Q: What does r2SCAN give for a neutral Nb vacancy in NbWSi₃C₅ (P3m1) (40-atom cell)?
A: The average outward displacement of the defect's nearest neighbors is -0.010 Å and the maximum host-atom displacement is 0.109 Å.

Q: What does r2SCAN give for a neutral Sc vacancy (site 2 of 2) in Sc₃Pd₁₂Sb (P4/mmm) (32-atom cell)?
A: The average outward displacement of the defect's nearest neighbors is -0.048 Å and the maximum host-atom displacement is 0.285 Å.